Computed values

Within RPBE//r2SCAN+rVV10, the reaction Si3H8(g) + H* → Si2H5* + SiH4(g) (exchange with a surface group; the molecule's Si atom gives one of its own H atoms to the leaving group, and takes the surface's) at a surface Si atom that is rebonded to a step on H-passivated Si(001)-(2×1) with rebonded SB step edges (surface supercell of 4.73 nm²) (remark: not checked against measurements) is found to have a ΔE_ads before reaction (negative if bound) of 0.27 eV, a reaction energy after desorption of the gaseous product, relative to the separated reactants of 0.00 eV, a reaction energy ΔE, separated reactants → adsorbed products (before desorption) of 0.19 eV and an energy required to desorb the gaseous product of -0.20 eV.